First-principles data

amorphous Al62Ba20Si18 oxynitride with 34% N by r2SCAN+rVV10 (remark: a learned potential made the glass) -> material density 3.74 g/cc
glassy AlSiHfON (16 at.% Al, 13.7 at.% Si, 8.4 at.% Hf, 48.8 at.% O and 13 at.% N) by r2SCAN+rVV10 (remark: a learned potential made the glass) -> material density 4.571 g/cc, elastic modulus (E) 137.912 GPa, cation coordination number (mean) 4.607, bond length (mean) 1.857 Å, formation energy -2.772 eV atom⁻¹
amorphous As46Ge21Se33 by r2SCAN+rVV10 (remark: a learned potential made the glass) -> material density 4.57 g/cc
glassy hafnium aluminum silicon oxide (Al/(Hf+Al+Si) = 0.23, Si/(Hf+Al+Si) = 0.15) by r2SCAN+rVV10 (remark: a learned potential made the glass) -> material density 7.177 g/cc, elastic modulus (E) 132.723 GPa, cation coordination number (mean) 5.495, bond length (mean) 1.992 Å, formation energy -3.486 eV atom⁻¹
amorphous Hf95Ta5 oxide by r2SCAN+rVV10 (remark: a learned potential made the glass) -> material density 9.338 g/cc, elastic modulus (E) 140.347 GPa, cation coordination number (mean) 6.348, bond length (mean) 2.097 Å, formation energy -3.684 eV atom⁻¹
glassy hafnium silicon zirconium aluminum oxide (Si/(Hf+Si+Zr+Al) = 0.24, Zr/(Hf+Si+Zr+Al) = 0.13, Al/(Hf+Si+Zr+Al) = 0.06) by r2SCAN+rVV10 (remark: a learned potential made the glass) -> material density 6.719 g/cc, elastic modulus (E) 119.464 GPa, cation coordination number (mean) 5.590, bond length (mean) 2.008 Å, formation energy -3.476 eV atom⁻¹
amorphous Al50Si25Y25 oxide by r2SCAN+rVV10 (remark: a learned potential made the glass) -> material density 3.458 g/cc, elastic modulus (E) 102.418 GPa, cation coordination number (mean) 4.786, bond length (mean) 1.937 Å, formation energy -3.306 eV atom⁻¹
glassy silicon boron lithium oxide (B/(Si+B+Li) = 0.28, Li/(Si+B+Li) = 0.05) by r2SCAN+rVV10 (remark: a learned potential made the glass) -> material density 2.159 g/cc, elastic modulus (E) 54.867 GPa, cation coordination number (mean) 3.719, bond length (mean) 1.586 Å, formation energy -2.842 eV atom⁻¹
glassy Ge-Te-Si-Sb (31 at.% Te, 13 at.% Si and 9 at.% Sb, balance Ge) by r2SCAN+rVV10 (remark: a learned potential made the glass) -> material density 5.139 g/cc, elastic modulus (E) 41.984 GPa, ⟨CN⟩ 3.293, bond length (mean) 2.572 Å, formation energy 0.107 eV atom⁻¹
glassy aluminum yttrium silicon oxide (Y/(Al+Y+Si) = 0.39, Si/(Al+Y+Si) = 0.08) by r2SCAN+rVV10 (remark: a learned potential made the glass) -> material density 3.961 g/cc, elastic modulus (E) 118.197 GPa, cation coordination number (mean) 5.285, bond length (mean) 2.041 Å, formation energy -3.457 eV atom⁻¹
glassy Ge-Si-O (cation ratio Ge:Si = 61:39) by r2SCAN+rVV10 (remark: a learned potential made the glass) -> material density 3.150 g/cc, elastic modulus (E) 53.947 GPa, cation coordination number (mean) 4.020, bond length (mean) 1.700 Å, formation energy -2.191 eV atom⁻¹
glassy MoSi by r2SCAN meta-GGA (remark: a learned potential made the glass) -> material density 7.10 g/cc
glassy SiAlON (36 at.% Si, 4.9 at.% Al, 18.3 at.% O and 40.7 at.% N) by r2SCAN+rVV10 (remark: a learned potential made the glass) -> material density 2.957 g/cc, elastic modulus (E) 211.362 GPa, cation coordination number (mean) 4.053, bond length (mean) 1.730 Å, formation energy -1.613 eV atom⁻¹
glassy zinc germanium tin oxide (Ge/(Zn+Ge+Sn) = 0.29, Sn/(Zn+Ge+Sn) = 0.25) by r2SCAN+rVV10 (remark: a learned potential made the glass) -> material density 5.58 g/cc
glassy lanthanum germanium hafnium oxide (Ge/(La+Ge+Hf) = 0.24, Hf/(La+Ge+Hf) = 0.18) by r2SCAN+rVV10 (remark: a learned potential made the glass) -> material density 6.438 g/cc, elastic modulus (E) 87.567 GPa, cation coordination number (mean) 6.251, bond length (mean) 2.317 Å, formation energy -3.292 eV atom⁻¹
glassy As-Se-Ga (35 at.% Se and 17 at.% Ga, balance As) by r2SCAN+rVV10 (remark: a learned potential made the glass; the alloy has partly unmixed) -> material density 4.71 g/cc
melt-quenched amorphous Fe-Nb-Si-B (16 at.% Nb, 16 at.% Si and 10 at.% B, balance Fe) by r2SCAN meta-GGA (remark: a learned potential made the glass) -> material density 7.17 g/cc
glassy Te-Se-P (43 at.% Se and 5 at.% P, balance Te) by r2SCAN+rVV10 (remark: a learned potential made the glass) -> material density 5.06 g/cc
glassy hafnium lead silicon oxide (Hf0.83Pb0.12Si0.05O1.88) by r2SCAN+rVV10 (remark: a learned potential made the glass) -> material density 8.893 g/cc, elastic modulus (E) 128.551 GPa, cation coordination number (mean) 6.090, bond length (mean) 2.135 Å, formation energy -3.474 eV atom⁻¹
melt-quenched amorphous Co-Fe-B-Ta (29 at.% Fe, 21 at.% B and 5 at.% Ta, balance Co) by r2SCAN meta-GGA (remark: a learned potential made the glass) -> material density 8.68 g/cc
glassy hafnium titanium tantalum oxide (Ti/(Hf+Ti+Ta) = 0.24, Ta/(Hf+Ti+Ta) = 0.17) by r2SCAN+rVV10 (remark: a learned potential made the glass) -> material density 7.99 g/cc
glassy hafnium yttrium silicon oxide (Y/(Hf+Y+Si) = 0.33, Si/(Hf+Y+Si) = 0.18) by r2SCAN+rVV10 (remark: a learned potential made the glass) -> material density 6.759 g/cc, elastic modulus (E) 119.134 GPa, cation coordination number (mean) 5.939, bond length (mean) 2.120 Å, formation energy -3.638 eV atom⁻¹
glassy zirconium aluminum tantalum oxide (Al/(Zr+Al+Ta) = 0.21, Ta/(Zr+Al+Ta) = 0.13) by r2SCAN+rVV10 (remark: a learned potential made the glass) -> material density 5.676 g/cc, elastic modulus (E) 147.725 GPa, cation coordination number (mean) 6.160, bond length (mean) 2.070 Å, formation energy -3.492 eV atom⁻¹
melt-quenched amorphous Fe-B (12 at.% B, balance Fe) by r2SCAN meta-GGA (remark: a learned potential made the glass) -> material density 7.46 g/cc